Computed values

## Ir1 Pd2 Sn4(10-11) surface [R-3m], 10.8 Å thick layer
HSE06 hybrid DFT results
work function: 4.29 eV

## Ni3 Rh1 Si2(010) surface [Pmc2_1], 13.8 Å thick layer
r²SCAN+rVV10 results
work function: 4.71 eV

## Co3 Ir1 Ni1(11-20) surface [R3m], 3.8 Å thick layer
DFT-LDA results
work function: 4.42 eV

## FeCu2Al4 [I4/mmm], (101) surface, 3.8 Å film
WC results
work function: 4.29 eV

## O4 Ta1 W1(100) surface [Pmn2_1], 6.9 Å thick layer
r2SCAN meta-GGA results
work function: 3.58 eV

## Au1 Pd4 Sn1(100) surface [C2/m], 12.5 Å thick layer
rev-vdW-DF2 results
work function: 4.79 eV

## Cr2 Rh5(001) surface [C2/c], 16.9 Å thick layer
r²SCAN+rVV10 results
remark: doubtful
work function: 4.42 eV

## Hf2MnRh [P4/mmm], (110) surface, 6.7 Å film
r2SCAN meta-GGA results
remark: doubtful
work function: 4.09 eV

## Au2 Ni1 Sn4(001) surface [C2/m], 17.3 Å thick layer
r2SCAN meta-GGA results
work function: 4.59 eV

## Ti2FeAl3 [P63/mmc], (10-10) surface, 13.1 Å film
HSE06 hybrid DFT results
remark: doubtful
work function: 4.00 eV

## Ca4 In5 Y1(110) surface [P4/mmm], 8.0 Å thick layer
HSE06 hybrid DFT results
remark: doubtful: the cells may differ in a second way, such as a distortion that only some of them made, so their differences needn't come from the stated change
work function: 3.61 eV

## Ga2 Pd2 Pt1 Rh1, (110)-oriented slab, ~7 Å thick, indexed on the ordered crystal's axes
SG4 results
work function: 4.63 eV

## Cu1 Si1 Zr1(001) surface [Pnma], 14.4 Å thick layer
GGA-PBEsol results
work function: 3.49 eV

## Cr [Pm-3n], (001) surface, 6.2 Å film
vdW-DF3-opt2 results
work function: 4.99 eV
observed: Cr (phase not stated): work function 4.5 eV (clean surface in vacuum)

## Mo1 Ni1 P2 Sr1(100) surface [I-4m2], 5.8 Å thick layer
r2SCAN meta-GGA results
work function: 3.95 eV

## ordered PdIn0.5Al0.5(110) surface [P4/mmm], 8.6 Å thick layer
GGA-PBEsol results
work function: 4.67 eV

## NiFe [I41/amd], (110) surface, 9.9 Å film
HSE12s results
work function: 3.91 eV

## Cr3 V1(110) surface [Cmcm], 9.3 Å thick layer
DFT-LDA results
work function: 4.01 eV

## In2GaAs2Sb [P-3m1], (10-10) surface, 6.8 Å film
v2-sregTM results
work function: 4.25 eV

## In1 Mg2 Sn1 Sr1(100) surface [I4mm], 7.0 Å thick layer
HSE06 hybrid DFT results
work function: 3.53 eV

## Al1 Se2 Y3, (001)-oriented slab, ca. 13 Å thick, in the ordered crystal's own setting, outermost Y sites occupied by Sc
optPBE-vdW results
work function: 3.50 eV

## Au1 Ba1 Mg1 Zn1(11-20) surface [R3m], 7.0 Å thick layer
HSE06 hybrid DFT results
work function: 2.92 eV

## Al1 La1 Pt1 Si2(100) surface [I4mm], 8.7 Å thick layer
BEEF-vdW results
work function: 4.21 eV

## Au1 Ti1, (100)-oriented slab, t ≈ 14 Å, outermost Au atoms replaced with Cu
HSE12s results
remark: doubtful
work function: 3.84 eV